DFT results

compound, symmetry, functional, ΔHf [eV/atom]
monoclinic Mg2Pd3Au, "P21/m, #11", r2SCAN+rVV10, -0.6